When substitutional F (FTe) in trigonal tellurium (at the chemical-potential limit giving the lowest formation energy, Δμ(F) = -2.85 eV, Δμ(Te) = 0 eV (elemental references)) is calculated with r2SCAN+rVV10 with HSE06 band edges (remark: an unsure finite-size correction; not checked against measurements), the formation energy at the VBM for charge state +1 is 1.10 eV, the formation energy at the VBM for charge state 0 is 1.28 eV, the formation energy at the VBM for charge state -1 is 1.54 eV and the defect formation energy at mid-gap is 1.24 eV.
When the gas-phase silylation Ni(tmeda)Cl2 + Si2H6 → Ni(tmeda)(SiH3)Cl + SiH3Cl (tmeda: tetramethylethylenediamine) is calculated with r2SCAN-D4//ωB97X-D3(BJ) (remark: not checked against measurements), the enthalpic barrier at 298 K from infinitely separated reactants along the singlet reaction path is 74.1 kJ mol⁻¹.